Simulation summary

When fourfold-coordinated F next to Sr in HfO2 at Δμ(O) = −1 eV is calculated with r2SCAN (Freysoldt), the thermal trap depth (1st electron) is 0.000 eV and the first-electron optical trap depth is 0.000 eV.